Mo2GaC in P-6m2; r²SCAN; shortest Mo–C distance 2.17 Å; shortest Mo–Ga distance 2.75 Å
C$_7$H$_{14}$O$_2$Cl$_2$ in P1, No. 1; r²SCAN+rVV10; shortest H–O distance 0.98 Å; shortest C–H distance 1.09 Å; shortest C–Cl distance 1.82 Å
Pb4Sn2Sb2O13 in Imm2; r²SCAN; shortest Sb–O distance 1.97 Å; shortest Sn–O distance 2.04 Å; shortest Pb–O distance 2.30 Å
RhTl$_2$KBr$_6$ in P2$_1$/c, No. 14; r²SCAN+rVV10; shortest Rh–Br distance 2.49 Å; shortest K–Br distance 3.16 Å; shortest Tl–Br distance 3.24 Å